First-principles data

Within r²SCAN, RbSr2SbO5 (Immm) is found to have an electric field gradient V_zz at Rb of 9.47 ×10²¹ V/m², an EFG asymmetry parameter η at the Rb site of 0.16, a magnitude of the Rb quadrupole coupling constant of 30.6 MHz, a highest Rb NQR frequency of 15.4 MHz, an electric field gradient V_zz at Sr of 5.09 ×10²¹ V/m² and an EFG asymmetry parameter η at the Sr site of 0.41.
monoclinic TiMnCaSrO6 (P21, #4) was studied in r²SCAN+U, where its electric field gradient V_zz at Sr equals -3.35 ×10²¹ V/m², its EFG asymmetry parameter η at the Sr site equals 0.59, its magnitude of the Sr quadrupole coupling constant equals 24.7 MHz, its highest Sr NQR frequency equals 4.00 MHz, its electric field gradient V_zz at Ca equals -1.47 ×10²¹ V/m² and its EFG asymmetry parameter η at the Ca site equals 0.60.